Task: estimate the DFT (r2SCAN) result for tetragonal Ir3PtGa4 [P4/mmm].
Answer: near-Fermi-level density of states (DOS, window half-width ≈ 0.4 eV) 0.233 states/eV per atom

Task: estimate the HISS result for the neutral V_Pt defect (4-fold site) in tetragonal Ca2RhPt3Sn4 [P-4m2] (30 atoms/cell).
Answer: near-Fermi-level density of states (DOS, window half-width ≈ 0.4 eV) 0.334 states/eV per atom

Q: What does SG4 give for Ir substituting for Pt (next to 6 Pd and 6 Pt) in YPt2Pd3 [C2/m] (1 in 12)?
A: The near-Fermi-level density of states (DOS, window half-width ≈ 0.4 eV) is 0.867 states/eV per atom.

Task: estimate the r²SCAN+rVV10 result for Y2PtSi3 [P6/mmm].
Answer: near-Fermi-level density of states (DOS, window half-width ≈ 0.4 eV) 0.309 states/eV per atom

Q: What does DFT-PBEsol give for Co substituting for Ni (site 3 of 3) in Pt4PdNi3Ge8 [Cm] (1 in 6)?
A: The near-Fermi-level density of states (DOS, window half-width ≈ 0.4 eV) is 0.292 states/eV per atom.

Q: What does r²SCAN+rVV10 give for the Ni_Au defect (site 1 of 3) in orthorhombic Au5Cu3 [Cmmm] (substitution level 1/20)?
A: The near-Fermi-level density of states (DOS, window half-width ≈ 0.4 eV) is 0.310 states/eV per atom.

Task: estimate the DFT (r2SCAN) result for the neutral V_Au defect in tetragonal CaAu4Ag2 [I4/mmm] (28 atoms/cell).
Answer: near-Fermi-level density of states (DOS, window half-width ≈ 0.4 eV) 0.308 states/eV per atom

Task: estimate the DFT-PBEsol result for tetragonal BaAuZn2Ge [I4mm].
Answer: near-Fermi-level density of states (DOS, window half-width ≈ 0.4 eV) 0.383 states/eV per atom

Q: What does DFT-PBEsol give for a neutral Hf-on-As antisite (site 2 of 2) in Ca3Sc2HfAs6 [C2/m] (36-atom cell)?
A: The near-Fermi-level density of states (DOS, window half-width ≈ 0.4 eV) is 0.286 states/eV per atom.

Task: estimate the DFT-PBEsol result for triclinic La6As3TeSe2 [P-1].
Answer: near-Fermi-level density of states (DOS, window half-width ≈ 0.4 eV) 0.413 states/eV per atom

Q: What does sX-LDA give for rhombohedral KCd4As3 [R-3m]?
A: The near-Fermi-level density of states (DOS, window half-width ≈ 0.4 eV) is 0.059 states/eV per atom.

Task: estimate the DFT (r2SCAN) result for the neutral V_Hf defect in orthorhombic HfTaW2Si2 [Fmm2] (36 atoms/cell).
Answer: near-Fermi-level density of states (DOS, window half-width ≈ 0.4 eV) 0.616 states/eV per atom

Task: estimate the vdW-DF3-opt2 result for cubic Nb3Ir [Pm-3n].
Answer: near-Fermi-level density of states (DOS, window half-width ≈ 0.4 eV) 0.795 states/eV per atom

Q: What does hybrid DFT (HSE06) give for cubic YMn7O12 [Im-3] (remark: not the ground state)?
A: The near-Fermi-level density of states (DOS, window half-width ≈ 0.4 eV) is 0.110 states/eV per atom, the electron spin polarization in an energy window around EF is 100 % and the largest single-site spin moment (m_max) is 3.661 μ_B.

Q: What does DFT (r2SCAN) give for the neutral V_Ti defect in rhombohedral Ti3N [R-3c] (32 atoms/cell)?
A: The near-Fermi-level density of states (DOS, window half-width ≈ 0.4 eV) is 0.797 states/eV per atom.

Q: What does hybrid DFT (HSE06) give for tetragonal ScMo2Al4 [I4/mmm]?
A: The near-Fermi-level density of states (DOS, window half-width ≈ 0.4 eV) is 0.354 states/eV per atom.